DFT results

According to PBE0-D3(BJ)//ωB97X-D3(BJ), gaseous GeMe2(OMe)2 (name: dimethoxydimethylgermane) (remark: not checked against measurements) has a VIE of 9.39 eV and an adiabatic IE of 8.85 eV. According to DFT-PBEsol, manganese cluster (n = 5) on a monolayer WSe₂ support (without surface reaction) (remark: the same calculation in r2SCAN+rVV10 missed its lab check; its magnetic state differs between methods) has an energy of the heaped or upright form less the flat-lying form of -1.06 eV.